hybrid DFT (HSE06) run on Fe3CoNi2Zn2N2 [Fmmm] finished: formation energy = -0.1 eV per atom
r2SCAN+D4 run on SbP3 [R3] finished: volume = 23 Å³ per atom
rVV10 run on MgSb2F12 [P-1] finished: volume = 13 Å³ per atom
DFT-PBEsol run on L12 TiAl3 [Pm-3m], +1% biaxial strain in the (001) plane, other dimensions held finished: density of states within about 0.2 eV of the Fermi level = 0.603 states/eV per atom, mean Fermi velocity = 5.132 10⁵ m/s, energy relative to the unstrained cell = 2.550 meV/atom, mean in-plane stress, positive in tension = 2.556 GPa
DFT (r2SCAN) run on Ba2WO5 [Pnma], +2.4% uniaxial strain along [100] (remark: without LO-TO splitting) finished: highest zone-center phonon = 839 cm⁻¹
DFT-PBEsol run on CaPt3B [P-6m2] finished: bulk modulus = 185 GPa
r2SCAN+SOC run on Sr2MgSb2 [Cmc21], -2.4% uniaxial strain along [001] finished: volume = 34 Å³ per atom
rVV10 run on Hf2WS3Se3 [P3m1] finished: volume = 23 Å³ per atom